Calculated properties

1. cubic Sc4C3 (110) on a cubic Ge (110) substrate: r2SCAN+rVV10 with HSE06 band edges valence band step from Ge to Sc4C3 0.162 eV, conduction band step from Ge to Sc4C3 0.460 eV
2. C2/m As2Te3(201) on I-42d CuInSe2(110): r2SCAN+rVV10 with HSE06 band edges valence band step from CuInSe2 to As2Te3 -0.0534 eV, conduction band step from CuInSe2 to As2Te3 -0.130 eV
3. cubic HoTl (100)/orthorhombic BaTiO3 (100) interface: r2SCAN+rVV10 with HSE06 band edges (remark: this method failed a lab check: a barrier's change between two metals on one substrate; 4f levels left out) Schottky barrier to the conduction band 0.159 eV, Schottky barrier to the valence band 3.36 eV
4. a-Al2O3 with a CdW metal gate: r2SCAN with HSE06 band edges (remark: a learned potential made the glass; doubtful) Schottky barrier to the valence band 4.44 eV
5. tetragonal TiAl3 (001)/cubic SnF3 (100) interface: r2SCAN+rVV10 with HSE06 band edges (remark: this method failed a lab check: a barrier's change between two metals on one substrate) Schottky barrier to the conduction band 1.10 eV, Schottky barrier to the valence band 2.87 eV
6. hcp Os (0001)/rock-salt CdO (100) stack, coincidence cell 2: r2SCAN+rVV10 (remark: this method failed a lab check: work of separation) ideal work of separation 1.62 J m-2
7. cubic InSb (110)/cubic RuGe (110) stack: r2SCAN+rVV10 ideal work of separation 1.83 J m-2, shortest interatomic distance across the interface 2.66 Å, dipole-induced potential shift at the interface -0.744 eV
8. rhombohedral RbDyS2 (10-14) on a tetragonal PbTiO3 (210) substrate: r2SCAN+rVV10 with HSE06 band edges (remark: 4f levels left out) valence band step from PbTiO3 to RbDyS2 0.225 eV, conduction band step from PbTiO3 to RbDyS2 0.507 eV
9. Fm-3m Pd(110) on Pnma LaRhO3(100): r2SCAN+rVV10 with HSE06 band edges (remark: this method failed a lab check: a barrier's change between two metals on one substrate) Schottky barrier to the conduction band 1.15 eV, Schottky barrier to the valence band 0.992 eV
10. YScO3/BaTiO3 on SrTiO3(001): a dielectric-dependent hybrid+SOC (remark: this method failed a lab check: barrier for electrons) conduction band step from YScO3 to BaTiO3 -3.50 eV
11. cubic Nb3Sn (111)/hexagonal Ru (0001) stack: r2SCAN+rVV10 ideal work of separation 4.32 J m-2, shortest interatomic distance across the interface 2.51 Å, work function of Nb3Sn minus that of Ru -1.42 eV
12. tetragonal Ba2OTe (001) on a cubic Rb2SnCl6 (111) substrate, coincidence cell 2: r2SCAN+rVV10 with HSE06 band edges valence band step from Rb2SnCl6 to Ba2OTe 3.19 eV, conduction band step from Rb2SnCl6 to Ba2OTe 1.83 eV